First-principles data

According to vdW-DF2, SnTi2Ca2O8 (No. 12) has a calculated band gap of 2.96 eV. According to rev-vdW-DF2, In_{Mg} in Sc2La5Mg (No. 107) (1/4 substitution) (remark: doubtful: it includes the strain energy of another functional's geometry) has a substitution energy of -0.71 eV. According to PET-OMat-S (machine-learned potential), Al5Co4Si (No. 12) has a volume of 13.3 Å³ per atom. According to DFT (PBEsol), TiMoTa4Nb6 (No. 44) has a formation energy of -0.01 eV per atom. According to r²SCAN+rVV10, V_{Y}^{×} in In5NiY3 (No. 157) (pure-element reservoirs, 27-atom supercell) has a formation energy of 3.26 eV. At the PET-OMAD-S (machine-learned potential) level, As_{In}^{×} (site 2 of 2) in AlIn2As3 (No. 186) (pure-element reservoirs, 36-atom supercell) shows a formation energy of 1.57 eV. According to r2SCAN meta-GGA, Nb2Li6PO6 (No. 1) (middle pair) (remark: doubtful: the moment doesn't fit the electron count, so bands are partly filled on this k-mesh) has a net spin moment of the cell of 0.667 μB and a largest spin moment on one atom of 0.170 μB. At the HSE12s level, the Al2ZnSc2 (100) surface (No. 127) (slab thickness = 6.5 Å) (remark: doubtful: it includes the strain energy of another functional's geometry) shows a surface energy of 1.56 J/m².